Simulation summary

When Na<sub>2</sub>MgSn<sub>2</sub>S<sub>6</sub> (C2/m) is calculated with r²SCAN+rVV10, the E<sub>form</sub> is -1.04 eV per atom.
When the (121) face of CuIn<sub>5</sub>Te<sub>8</sub> (C2) is calculated with r²SCAN+rVV10, the surface energy γ is 0.52 J m⁻².
We ran r²SCAN+rVV10 on AgHg2AlS4 (I-42m) and found that its E<sub>form</sub> is -0.54 eV per atom.
We ran r²SCAN+rVV10 on the (110) surface of Pd2Se3 (Pbcn) and found that its surface energy γ is 0.74 J m⁻².
When the (121) face of lithium manganese arsenate (Pnma) is calculated with r²SCAN+U, the surface energy γ is 0.81 J m⁻².
We ran DFT (PBEsol) on rubidium difluorophosphate (Pnma) and found that its theoretical bandgap energy is 5.30 eV.
We ran strained cells' stresses (r²SCAN+rVV10) on CaIn<sub>2</sub>P<sub>2</sub> (P6<sub>3</sub>/mmc) and found that its AMSET input longitudinal modulus is 116 GPa.
We ran DFT (PBEsol) on Sc<sub>8</sub>C<sub>2</sub>N<sub>3</sub> (C2/m) and found that its average volume per atom is 14.5 Å³ per atom.
When Rh<sub>5</sub>Ge<sub>3</sub> (Pbam) is calculated with r²SCAN, harmonic, the r2SCAN-calculated lowest optical vibrational frequency at Γ (minus sign for imaginary modes) is 24 cm-1, the highest optical phonon frequency at the Gamma point calculated with r2SCAN without LO/TO splitting is 289 cm-1, the ω<sub>min</sub> at cell-doubling q-points (r2SCAN, negative if imaginary) is 27 cm-1, the r²SCAN minimum phonon frequency (negative if imaginary, otherwise set to 0) is -32 cm-1 and the r²SCAN maximum phonon frequency ω<sub>max</sub> is 292 cm-1.
When La<sub>2</sub>ZnAs<sub>4</sub> (I-4m2) is calculated with r2SCAN meta-GGA, the magnetic moment is 0.00 μ_B/atom.
When ZrFe<sub>4</sub>P<sub>2</sub> (P4<sub>2</sub>/mnm) is calculated with r2SCAN meta-GGA, the average volume per atom is 12.8 Å³ per atom.
We ran r²SCAN+rVV10 on the (111) face of GdNiSi<sub>3</sub> (Cmmm) and found that its work function φ is 3.92 eV.